DFT-HSE06 run on Pd2InO4 (C2/c), tin atom occupying an indium lattice site, substitution level 1/4 finished: substitution energy E_sub = -0.9 eV
r2SCAN+rVV10 run on VPt3S8 (P-3m1), tantalum atom occupying a platinum lattice site (site 1 of 2), substitution level 1/9 finished: substitution energy E_sub = -1.1 eV
MACE-MPA-0 (machine-learned potential) run on ordered Ba0.5Ca0.5S (P6_3/mmc), lead atom occupying a calcium lattice site, substitution level 1/8 finished: substitution energy E_sub = 3.1 eV
MACE-MPA-0 (machine-learned potential) run on Ag3PSe4 (Pmn2_1), tellurium atom occupying a phosphorus lattice site, substitution level 1/4 finished: substitution energy E_sub = 0.8 eV
DFT-r2SCAN run on GeBi4STe6 (P-3m1), antimony atom occupying a bismuth lattice site (next to 6 Te), substitution level 1/12 (remark: doubtful: it includes the strain energy of another functional's geometry) finished: substitution energy E_sub = 0.3 eV
DFT-PBEsol run on InSb (indium(III) antimonide) (P3m1), rhenium atom occupying an indium lattice site, substitution level 1/18 finished: substitution energy E_sub = 3.4 eV
DFT-PBEsol run on β-dibarium titanate, strontium atom occupying a barium lattice site (6-fold site), substitution level 1/8 finished: substitution energy E_sub = 0.1 eV
DFT (LDA) run on monoclinic zirconium oxide, antimony atom occupying a zirconium lattice site, substitution level 1/16 (remark: doubtful: it includes the strain energy of another functional's geometry) finished: substitution energy E_sub = 8.2 eV
DFT-PBEsol run on Sc4AsS2 (P21/m), Si substituting for As, 1 in 4 (remark: doubtful: it relaxed to a cell whose proportions differ from the given one's by over 8%) finished: substitution energy E_sub = 1.1 eV
rVV10 run on Sc3In2Al (P4/mmm), cadmium atom occupying an indium lattice site, substitution level 1/8 (remark: doubtful: it includes the strain energy of another functional's geometry) finished: substitution energy E_sub = 0.2 eV
optB88-vdW run on PdRhSe3 (R-3), Nb substituting for Rh, 1 in 6 (remark: doubtful: it includes the strain energy of another functional's geometry) finished: substitution energy E_sub = -0.7 eV
DFT-r2SCAN run on orthorhombic magnesium germanium nitride (Pna2_1), ruthenium atom occupying a germanium lattice site, substitution level 1/8 finished: substitution energy E_sub = 3.5 eV
MACE-MPA-0+D3(BJ) (machine-learned potential) run on In4Ga2P3Sb3 (P1), aluminum atom occupying an indium lattice site (site 2 of 2), substitution level 1/8 finished: substitution energy E_sub = -0.3 eV
DFT-HSE06 run on Ca4IrO6 (R-3c), zirconium atom occupying a calcium lattice site (6-fold site), substitution level 1/16 (remark: doubtful: it includes the strain energy of another functional's geometry) finished: substitution energy E_sub = -3.3 eV
SevenNet-l3i5+D3(BJ) (machine-learned potential) run on Mg3CdSe4 (P-43m), Cu substituting for Cd, 1 in 8 finished: substitution energy E_sub = 1.3 eV
DFT (LDA) run on TiPt5P (P4/mmm), tellurium atom occupying a phosphorus lattice site, substitution level 1/4 (remark: doubtful: it includes the strain energy of another functional's geometry) finished: substitution energy E_sub = 2.7 eV
DFT-r2SCAN run on wolframite-type scandium orthoniobate (P2/c), silver atom occupying a niobium lattice site, substitution level 1/4 finished: substitution energy E_sub = 12.7 eV
DFT-HSE06 run on Nb5Si3 (pentaniobium trisilicide) (Fmmm), iridium atom occupying a niobium lattice site (site 1 of 3), substitution level 1/20 finished: substitution energy E_sub = 0.4 eV
WC run on MgAu3Cu (C2/c), lithium atom occupying a magnesium lattice site, substitution level 1/6 (remark: doubtful: it includes the strain energy of another functional's geometry) finished: substitution energy E_sub = 0.2 eV
r2SCAN+SOC run on HfSiC2 (P-4m2), Sb substituting for Si, 1 in 8 (remark: doubtful: it includes the strain energy of another functional's geometry) finished: substitution energy E_sub = 2.3 eV
DFT-r2SCAN run on Y2C2Se (P-1), O substituting for C (site 2 of 2), 1 in 12 finished: substitution energy E_sub = -2.9 eV
OFR2 run on Rh6Al2B (Fm-3m), indium atom occupying an aluminum lattice site, substitution level 1/8 (remark: doubtful: it includes the strain energy of another functional's geometry) finished: substitution energy E_sub = 0.8 eV
MACE-MPA-0 (machine-learned potential) run on PtS (P42/m), W substituting for Pt (site 3 of 3), 1 in 16 finished: substitution energy E_sub = 1.8 eV
MACE-MPA-0 (machine-learned potential) run on BaPdAlSi2 (I-4m2), potassium atom occupying a barium lattice site, substitution level 1/5 finished: substitution energy E_sub = 1.4 eV
DFT-HSE06 run on TiSi2C3 (Imm2), gallium atom occupying a silicon lattice site, substitution level 1/10 (remark: doubtful: it includes the strain energy of another functional's geometry) finished: substitution energy E_sub = 2.9 eV
DFT-r2SCAN run on Sc5Pt4Sn (P4/mmm), titanium atom occupying a scandium lattice site (site 3 of 3), substitution level 1/20 (remark: doubtful) finished: substitution energy E_sub = 1.1 eV
DFT-r2SCAN run on Ti2GeO6 (P4_2/mnm), bismuth atom occupying a titanium lattice site, substitution level 1/8 finished: substitution energy E_sub = 8.0 eV
WC run on ordered In0.6Ga0.4P0.2Sb0.8 (Imm2), tin atom occupying an antimony lattice site (site 1 of 4), substitution level 1/12 (remark: doubtful: it includes the strain energy of another functional's geometry) finished: substitution energy E_sub = 0.6 eV
SevenNet-0 (machine-learned potential) run on MgAl2O4 (magnesium aluminum oxide) (Cmcm), hydrogen atom occupying an oxygen lattice site (next to 4 Al), substitution level 1/40 finished: substitution energy E_sub = 5.6 eV
DFT-HSE06 run on V3Pd4 (Cmmm), silver atom occupying a palladium lattice site (15-fold site), substitution level 1/16 (remark: doubtful: it includes the strain energy of another functional's geometry) finished: substitution energy E_sub = 0.6 eV
PET-OMat-S+D3(BJ) (machine-learned potential) run on HfSn3S2Se6 (Pm), tellurium atom occupying a sulfur lattice site (next to 3 Sn), substitution level 1/8 finished: substitution energy E_sub = 0.7 eV
DFT (LDA) run on AuGaTe2 (P1), iodine atom occupying a tellurium lattice site (site 1 of 4), substitution level 1/12 (remark: doubtful: it includes the strain energy of another functional's geometry) finished: substitution energy E_sub = -0.4 eV